compound; system; theory; remark; highest overall climb for the wall to pass the defect (easier direction) [eV]; highest overall climb for the wall to pass the defect (harder direction) [eV]
La substituting for Hf at the 180° domain wall on (010) in ferroelectric orthorhombic (Pca2_1) Hf0.5Zr0.5O2; in-register polar layers, tetragonal pattern unchanged, c-axis alternating cation layers, biaxial strain -2% normal to the polar axis, defect charge -1, non-polar parent-cell position (0, 0, 0), 1 defect/53 Å² of wall, oxygen not leaving its cation tetrahedron as the wall moves; r²SCAN+rVV10; "not checked against measurements; the wall slides freely from some places; uncorrected for its images' field, which can attract the wall"; 0.520; 0.668